Computed values

Q: What does SCAN give for Sc₅P₄Se in Immm (cell parameters taken from Sc₅As₄Se)?
A: The density of states within about 0.2 eV of the Fermi level is 0.202 states/eV per atom.

Task: estimate the SevenNet-0 (machine-learned potential) result for SnZn₃Ru₄ in I4/mmm.
Answer: lowest optical phonon at the zone centre (negative if imaginary) 64.93 cm⁻¹

Task: estimate the DFT-PBEsol result for CoRhRu in Pmm2.
Answer: net magnetic moment 0.5 μB per atom

Task: estimate the DFT (LDA) result for Ir₂FeCr in Pmmm (+1% equibiaxial strain in (001)).
Answer: net magnetic moment 0.5 μB per atom

Q: What does SevenNet-l3i5+D3(BJ) (machine-learned potential) give for C₂₄H₁₅F₆O₈PS₈ in P1̄?
A: The volume is 11 Å³ per atom.

Task: estimate the DFT-PBEsol result for Cd₂PdK₂Cl₈ in C2/m.
Answer: formation energy -1.3 eV per atom

Task: estimate the rev-vdW-DF2 result for C2H2BClF3N in P-1 (at 1.5 GPa) (remark: doubtful).
Answer: mean electron effective mass 6.42 electron masses

Task: estimate the DFT (LDA) result for Mn₂La₂CSi₂ in C2/m.
Answer: density of states within about 0.2 eV of the Fermi level 0.867 states/eV per atom